Calculated properties

| Compound | Symmetry | System | experiment | Method | Remark | Result |
|---|---|---|---|---|---|---|
| Zn₂HgMgS₄ | P3m1, #156 | -1.2% biaxial strain in the (0001) plane | - | PBE | - | strain energy 2.311 meV/atom; direction-averaged in-plane stress σip (positive for tension) -1.319 GPa |
| Al₃GaIn₂P₆ | P4̄m2, #115 | - | - | PBEsol | - | calculated smallest direct gap 1.536 eV |
| rock-salt SiC | Fm-3m | - | SiC (α, P63mc): band gap = 3.1 eV (0 K) | rVV10 | - | calculated Eg 0.0 eV |
| GaBP₂ | R3m, #160 | - | - | LDA | doubtful: it includes the strain energy of another functional's geometry | formation energy per atom -0.2 eV per atom |
| cadmium(II) sulfide | Fm3̄m, #225 | on the lattice of CdSe | unstrained CdS (wurtzite, P63mc): band gap = 2.45 eV | LDA | - | calculated Eg 0.0 eV |
| CdMnS2 | Cm | - | - | PET-OMat-S (machine-learned potential) | - | B0 56 GPa |
| Al₁₂MoWTi₂ | P4/mmm, #123 | - | - | PBEsol | - | atomic volume 15 A^3/atom |
| ordered GeSe₀.₅Te₀.₅ | R3̄m, #166 | at 1.5 GPa | - | PBE | - | unit cell dimension a 4.096 Å; cell parameter along the c axis 20.00 Å; crystallographic density Dx 6.032 g cm⁻³; avg. NN distance rNN 2.863 Å; shortest Te nearest-neighbour distance 2.958 Å; longest Te bond length in the first coordination shell 2.958 Å |
| Ta2VCN2 | Amm2 | - | - | PET-OMat-S (machine-learned potential) | without LO-TO splitting | top zone-centre optical mode 724 cm-1 |
| PbHfBa₂O₆ | Cmmm, #65 | on the lattice of Sr2HfPbO6 | - | LDA | doubtful | harmonic average of the effective mass of holes over crystal directions 0.554 m₀ |
| Al₂ScYN₄ | C2, #5 | - | - | PBEsol0 | doubtful: it includes the strain energy of another functional's geometry | energy relative to the Pmm2 ordering with 46% unlike pairs 14.40 meV/atom |
| TaSi₂C₃ | P3m1, #156 | - | - | r2SCAN | - | density of electronic states g(E) within roughly 0.4 eV on either side of the Fermi level 0.236 states/eV per atom |